First-principles data

## 10H-ZnS (space group P63mc), +1.6% biaxial strain in the (10-10) plane, other dimensions held
PBEsol results
ΔE vs. the undeformed cell: 4.774 meV per atom
average in-plane stress (tensile positive): 2.661 GPa

## AgBiO2 (space group No. 12), uniaxially strained by +2.4% along [001]
LDA results
ΔE vs. the undeformed cell: 2.317 meV per atom
σ (uniaxial, tension positive): 1.796 GPa

## MgZn3O4 (space group No. 25), -1.5% biaxial strain parallel to (001)
MACE-MPA-0+D3(BJ) (machine-learned potential) results
ΔE vs. the undeformed cell: 1.727 meV per atom
average in-plane stress (tensile positive): -1.561 GPa

## Ru2GeSi (space group No. 4), uniaxially strained by -1.5% along [010]
PBE results
ΔE vs. the undeformed cell: 1.633 meV per atom
σ (uniaxial, tension positive): -2.543 GPa

## LaPt2Si (space group No. 166), uniaxially strained by -1% along [11-20]
PET-MAD-S 1.6 (machine-learned potential) results
ΔE vs. the undeformed cell: 0.978 meV per atom
σ (uniaxial, tension positive): -1.593 GPa

## Pd4GeSi3 (space group No. 6), uniaxially strained by +2% along [100]
MACE-MPA-0 (machine-learned potential) results
ΔE vs. the undeformed cell: 2.702 meV per atom
σ (uniaxial, tension positive): 2.810 GPa

## Al5InWO12 (space group P1), +1% biaxial strain in the (001) plane
PET-OMat-S (machine-learned potential) results
ΔE vs. the undeformed cell: 1.464 meV per atom
average in-plane stress (tensile positive): 2.341 GPa

## CuAlSSe (space group No. 160), -1.5% biaxial strain parallel to (11-20)
PBEsol+D3(BJ) results
ΔE vs. the undeformed cell: 3.521 meV per atom
average in-plane stress (tensile positive): -1.785 GPa

## Cs2BrI (space group No. 123), -1.5% biaxial strain parallel to (001)
MACE-MPA-0 (machine-learned potential) results
ΔE vs. the undeformed cell: 1.664 meV per atom
average in-plane stress (tensile positive): -0.394 GPa

## Ba2Si (space group No. 225), +0.75% biaxial strain parallel to (001)
PBE results
ΔE vs. the undeformed cell: 0.785 meV per atom
average in-plane stress (tensile positive): 0.387 GPa

## InAl3As4 (space group No. 38), -1.5% biaxial strain in (010), no Poisson relaxation
SevenNet-l3i5+D3(BJ) (machine-learned potential) results
ΔE vs. the undeformed cell: 5.338 meV per atom
average in-plane stress (tensile positive): -2.426 GPa

## HgSiN2 (space group No. 156), +1.2% biaxial strain parallel to (11-20)
PBE results
ΔE vs. the undeformed cell: 3.071 meV per atom
average in-plane stress (tensile positive): 3.115 GPa

## Ni3Al4 (space group No. 166), shear strain of +6.75% between the [0001] and [1-100] directions
PET-MAD-S 1.6 (machine-learned potential) results
ΔE vs. the undeformed cell: 14.66 meV per atom
σ_shear: 5.421 GPa

## Sn3GeO8 (space group No. 65), uniaxially strained by -3% along [001]
rigid-ion Morse (force field) results
ΔE vs. the undeformed cell: 12.61 meV per atom
σ (uniaxial, tension positive): -12.19 GPa

## NbP (space group No. 109), -1% biaxial strain parallel to (001)
PBE results
ΔE vs. the undeformed cell: 4.043 meV per atom
average in-plane stress (tensile positive): -3.854 GPa

## Pb5Zr3Ti2O15 (space group No. 160), -1.2% biaxial strain parallel to (0001)
MACE-MPA-0 (machine-learned potential) results
ΔE vs. the undeformed cell: 3.388 meV per atom
average in-plane stress (tensile positive): -3.185 GPa

## Bi2Te3 (space group R-3m), -2.25% biaxial strain in the (0001) plane
GFN1-xTB (tight binding) results
ΔE vs. the undeformed cell: 4.180 meV per atom
average in-plane stress (tensile positive): -0.996 GPa

## ZrTiSe4, isolated sheet, in-plane ε_xx = ε_yy = +2%
RPBE results
remark: doubtful
ΔE vs. the undeformed cell: 6.876 meV per atom

## ScTaPd6 (space group P4/mmm), +4.5% uniaxial strain along [001], other dimensions held
CHGNet 0.3.0 (machine-learned potential) results
ΔE vs. the undeformed cell: 15.89 meV per atom
σ (uniaxial, tension positive): 6.623 GPa

## FeNi5 (space group No. 164), uniaxially strained by -1.2% along [0001]
EAM (force field) results
ΔE vs. the undeformed cell: 1.460 meV per atom
σ (uniaxial, tension positive): -3.587 GPa

## Hf3SiNb2N6 (space group P-3m1), +1% uniaxial strain along [11-20]
PET-OMat-S (machine-learned potential) results
ΔE vs. the undeformed cell: 0.612 meV per atom
σ (uniaxial, tension positive): 1.720 GPa

## HfTiSi2C4 (space group No. 156), +1.5% biaxial strain parallel to (0001)
vdW-DF-cx results
ΔE vs. the undeformed cell: 6.061 meV per atom
average in-plane stress (tensile positive): 5.204 GPa

## BaFe2PbO6 (space group No. 123), -2.4% biaxial strain in (001), no Poisson relaxation
PBE results
remark: doubtful
ΔE vs. the undeformed cell: 15.60 meV per atom

## In2Ga2NAs3 (space group No. 6), +0.5% biaxial strain parallel to (100)
PBEsol results
ΔE vs. the undeformed cell: 0.445 meV per atom
average in-plane stress (tensile positive): 0.708 GPa

## Sr2HfTiO6 (space group No. 38), -1.6% biaxial strain parallel to (010)
PBEsol results
remark: doubtful
ΔE vs. the undeformed cell: 7.173 meV per atom

## Sc3GaO6 (space group R3), +1.5% biaxial strain in the (11-20) plane
PBEsol results
ΔE vs. the undeformed cell: 4.023 meV per atom
average in-plane stress (tensile positive): 4.051 GPa

## WSi3C4 (space group No. 156), +1.5% biaxial strain parallel to (0001)
SevenNet-0 (machine-learned potential) results
ΔE vs. the undeformed cell: 4.962 meV per atom
average in-plane stress (tensile positive): 4.631 GPa

## TiSn3Se8 (space group No. 12), +1% biaxial strain parallel to (100)
PBE+D3(BJ) results
ΔE vs. the undeformed cell: 1.433 meV per atom
average in-plane stress (tensile positive): 1.030 GPa

## IrCuF8 (space group No. 44), uniaxially strained by -2.25% along [100]
PET-OMat-S+D3(BJ) (machine-learned potential) results
ΔE vs. the undeformed cell: 2.235 meV per atom
σ (uniaxial, tension positive): -2.331 GPa

## SrCaHf2O6 (space group I-42m), -2.4% biaxial strain in the (001) plane
r²SCAN results
ΔE vs. the undeformed cell: 15.96 meV per atom
average in-plane stress (tensile positive): -8.315 GPa

## Al3P2As (space group No. 164), +1% biaxial strain parallel to (0001)
GFN1-xTB (tight binding) results
ΔE vs. the undeformed cell: 1.300 meV per atom
average in-plane stress (tensile positive): 1.226 GPa

## orthorhombic BaTiO3, -0.8% biaxial strain parallel to (001)
PET-MAD-S 1.6 (machine-learned potential) results
ΔE vs. the undeformed cell: 1.740 meV per atom
average in-plane stress (tensile positive): -2.721 GPa